Calculated properties

O on As's site near the interface of Al2O3 on As-terminated In0.5Ga0.5As(001) (9.4 Å into the In0.5Ga0.5As from interface 2, the lower As-terminated (001) face of In0.5Ga0.5As against Al2O3, at a site bonded to 2 Ga + 2 In) was studied in r²SCAN (remark: one site in one model; shallow levels aren't counted), where its lowest-energy charge state over the entire In0.5Ga0.5As bandgap equals 1 e.